DFT-r2SCAN run on wolframite-type ScNbO4 in P2/c, -1% uniaxial strain along [001] finished: maximum distance from O to its first-shell neighbors = 2.200 Å, mean strain normal to the load axis = 0.307 %